Calculated properties

Calculations on a (010)-oriented surface of orthorhombic YBiTe3 [Fddd] with r²SCAN yield a surface energy of 0.27 J/m2.
Calculations on a (103)-oriented surface of tetragonal AgGaGeSiP4 [I-4] with r2SCAN+rVV10 yield a surface energy of 0.98 J/m2.
With vdW-DF3-opt2, we obtain for PdTe3 [R-3m] a formation energy of -0.21 eV/atom.
With r²SCAN, we obtain for orthorhombic LaNiGa2 [Cmmm] a bulk modulus of 91 GPa.
With r²SCAN, we obtain for a (10-1)-oriented surface of monoclinic Tl2ZrSe3 [P21/m] a surface energy of 0.14 J/m2.
Calculations on hexagonal AgTiS2 [P63/mmc] with GGA-PBEsol yield a volume of 18.3 Å³/atom.
Calculations on ScHf3C4 [Pm-3m] with r²SCAN yield a magnetic moment of 0.00 μB/atom.
Calculations on the (101) surface of Li2Rh3Si5 [Ibam] with r²SCAN yield a surface energy of 1.24 J/m2.
Calculations on the (010) surface of ZrWCo [Imma] with r²SCAN yield a surface energy of 2.68 J/m2.
Calculations on tetragonal Sc2Ti2ReIn [P4/mmm] with GGA-PBEsol yield a shear modulus of 49 GPa and a Young's modulus of 126 GPa.
Calculations on ScNb2MoC3H [P4/mmm] with GGA-PBEsol yield a magnetic moment of 0.00 μB/atom.
With r2SCANh, we obtain for monoclinic zinc metatitanate [P21/c] (remark: without LO-TO splitting) a highest zone-center phonon of 754 cm-1.
Calculations on the (010) surface of ZnAl2SiN4 [Pmc21] with r²SCAN (remark: may be polar) yield a surface energy of 2.68 J/m2.
With HSE06, with r2SCAN's spin-orbit correction, we obtain for Ba15SrBi8Al8O48 [F-43m] (wavelength: 580, thickness: 500, diameter: 5, bias: 0, gap: HSE06, bands: semilocal, electron mobility: 260) (remark: with an input set by hand) a calculated band gap in the photodiode of 1.27 eV.
Calculations on B4C [Cm] with HSE06 yield a calculated least direct gap of 4.14 eV. When B4C (rhombohedral, R-3m) is measured, the band gap is 2.1 eV (298 K, listed as direct).
Calculations on orthorhombic SmMoO3 [Pnma] with r2SCAN+U yield a shear modulus of 71.9 GPa and a Young's modulus of 191 GPa.